- Cu24AsSe9S2 in P1, triclinic: r²SCAN formation enthalpy -0.12 eV per atom
- ZnI2O6 in Pa-3, cubic: r²SCAN formation enthalpy -0.59 eV per atom